r2SCAN run on TiV3 [Fm-3m], (210) surface finished: work function = 3.76 eV
r2SCAN run on Th3B2C3 [P2/m] finished: bulk modulus = 126 GPa
G0W0@r2SCAN, with spin-orbit coupling where it matters, at 300 K run on GaAl2N3 [Cm] finished: density-of-states mass of the holes by G0W0 = 2.58 mₑ
Meep, on r2SCAN+rVV10 with the gap of HSE06 run on chalcopyrite ZnSiAs2 [I-42d] finished: efficiency of a flat lens's zone at 532 nm = 47.1 %
r2SCAN run on AgCd2AlTe4 [I-4] finished: calculated least direct gap = 1.26 eV
r2SCAN run on Hf6ON2 [P-31m] finished: formation energy = -1.52 eV per atom
r2SCAN+rVV10 run on Cu3VSe4 [P-43m], (211) surface (remark: may be polar) finished: surface energy = 0.80 J/m²
r2SCAN+rVV10 run on Sc2GeTe4 [P2/m] finished: density = 5.49 g/cm³, cohesive energy = 4.20 eV/atom
Boltzmann equation in PET-MAD, on a structure that the potential relaxed and DFT didn't run on MgO [Fm-3m], temperature: 300 finished: mean lattice thermal conductivity at 300 K by the Boltzmann equation in a learned potential = 53.96 W/(m K), lattice thermal conductivity in its best direction at 300 K by the Boltzmann equation in a learned potential = 53.96 W/(m K), lattice thermal conductivity in its worst direction at 300 K by the Boltzmann equation in a learned potential = 53.96 W/(m K), ratio of the best direction's lattice thermal conductivity to the worst's at 300 K by the Boltzmann equation in a learned potential = 1.00, mean lattice thermal conductivity with one isotope of each element at 300 K by the Boltzmann equation in a learned potential = 62.68 W/(m K), mean width of the phonons, as a share of their frequency, at 300 K by the Boltzmann equation in a learned potential = 0.70 %; vs experiment: thermal conductivity = 42 W/(m K) (298 K)
rev-vdW-DF2 run on HfTe3 [P2_1/m] finished: magnetic moment = 0.00 μB per atom
r2SCAN run on MgCd2ZnSe4 [I-4] finished: density = 4.94 g/cm³, energy above competing phases = 7 meV/atom, cohesive energy = 2.89 eV/atom
r2SCAN, for the best-conducting or the mean polarisation run on ThRhSi3 [I4mm] (remark: above a zero of ε1 at 1.09 eV that is too damped to count) finished: energy of the lowest plasmon for the best-conducting or the mean polarisation = 16.97 eV
r2SCAN run on Cd2UO5 [C2/c] finished: volume = 14.6 Å³ per atom
r2SCAN run on Ni3Pd4 [C2/m], (001) facet finished: surface energy = 1.87 J/m²
AMSET without the carriers' screening of phonons (r2SCAN's bands fitted to HSE06's, with spin-orbit coupling) run on Ag4GeO4 [P4_2/n] finished: share of polar phonons in the pure crystal's scattering of holes at 600 K = 94 %, ratio of the best axis's peak power factor with holes at 600 K by AMSET to the worst axis's at that doping = 1.4, peak power factor with holes at 600 K by AMSET along the best axis = 6.2 μW/(cm K²), conductivity with 10¹⁹ holes per cm³ at 600 K by AMSET = 7 S/cm, mobility with 10¹⁹ holes per cm³ at 600 K by AMSET = 4 cm²/(V s)
r2SCAN run on Ca3Zn [Cmcm], (041) surface finished: work function = 2.77 eV
a calculation of effective masses (r2SCAN on HSE06's structure, without spin-orbit coupling) run on Lu2CdS4 [Fd-3m] finished: density-of-states mass of the electrons = 0.26 mₑ, density-of-states mass of the holes = 2.41 mₑ, mean hole mass = 0.98 mₑ, electrons' least distance to the next band, among the states near their edge = 1.17 eV, electron mass in the lightest direction = 0.27 mₑ, electron mass in the heaviest direction = 0.27 mₑ
HSE06, of the electrons alone, at long wavelengths run on BaSrZr2O6 [I4mm] finished: birefringence = 0.001, refractive index = 2.027
r2SCANh run on GaSiO3 [I4_1/a] finished: formation energy = -2.41 eV per atom
Meep, on r2SCAN run on ErV3Co3Sn6 [P6mm], gap: HSE06, wavelength: 365, period: 100, width: 30, height: 150 finished: wire-grid extinction ratio at 365 nm = 39.3 dB, wire-grid transmittance at 365 nm = 63 %
r2SCAN+rVV10 run on SbTeSe3 [P-1] finished: formation energy = -0.08 eV per atom
r2SCAN run on Zr4BN2 [C2/m] finished: bulk modulus = 171 GPa
r2SCAN, Reuss's bound at 300 K run on CaScPd2 [Fm-3m] finished: Reuss bulk modulus at 300 K by r2SCAN = 82.1 GPa
r2SCAN run on TaAl2 [I4_1/amd] finished: density = 8.16 g/cm³, energy above competing phases = 87 meV/atom, cohesive energy = 5.32 eV/atom, states at Fermi level = 0.31 per eV per atom
r2SCAN run on Ba2NiRuO6 [P63/mmc] finished: bulk modulus = 119 GPa
r2SCAN run on BaMg5Au3 [Cmcm], (001) surface finished: work function = 2.72 eV
HSE06 run on Ca3MnO4 [R-3m] finished: calculated least direct gap = 4.30 eV
r2SCAN+U+rVV10 with independent particles and r2SCAN+U+rVV10's gap run on RbMoBr3Cl3 [Cm] finished: spread of the onset of absorption between polarisations = 0.23 eV, electronic permittivity by independent particles = 6.56
r2SCAN run on NaBaY(BO3)2 [R-3] finished: bulk modulus = 72 GPa
r2SCAN+rVV10 run on Sc4CoTe [Pnma] finished: bulk modulus = 75 GPa
r2SCAN run on Hg2PbSiP4 [I-4] finished: volume = 24.0 Å³ per atom
r2SCAN run on TaRu2Zn [Fm-3m] finished: formation energy = -0.40 eV per atom